Computed values

* acetylacetone (enol) adsorbed on Ge(110), with one H on each top Ge atom, coverage 0.74 × 10¹⁴ cm⁻², molecular state: ωB97M-V//r2SCAN+rVV10 (remark: not checked against measurements) electronic adsorption energy ΔE<sub>ads</sub>, exothermic negative -0.47 eV
* cubic La2O3 in Ia-3, Pt on La's site, on the 24d site with 6 O neighbours at a mean 2.45 Å: HSE (remark: spin-orbit coupling matters here, and is left out; less sure for a partly filled d or f shell; r2SCAN misplaces the host's 4f levels; the host's gap may be too narrow) transition level ε(+3/+2) measured from the VBM 0.65 eV, transition level ε(+3/+2) measured down from the CBM 4.29 eV, transition level ε(+2/+1) measured from the VBM 1.30 eV, transition level ε(+2/+1) measured down from the CBM 3.64 eV, transition level ε(−1/−3) measured from the VBM 2.99 eV, transition level ε(−1/−3) measured down from the CBM 1.95 eV